Within PBEsol on r²SCAN geometries, vacancy-mediated migration of palladium in WC (No. 187) (occupying the W lattice site, associated with a missing W atom) (remark: not checked against measurements; activation energies built on it missed their lab check) is found to have a migration barrier (within the (001) plane) of 4.00 eV, a upper bound on the migration barrier (in all three dimensions) of 4.51 eV and a top of the highest hop in which the guest moves (above the lowest guest-vacancy pair) of 3.28 eV.